## SiHCl3 adsorbed on hydroxylated monoclinic ZrO2(-111), with 4.5 bridging OH per nm², coverage 0.75 per nm², intact
RPBE-D3//r²SCAN+rVV10 results
remark: not checked against measurements; at best metastable, as a reacted form is lower in r2SCAN+rVV10; a bond of the surface opens
E_ad (negative values indicate attraction to the surface): -1.57 eV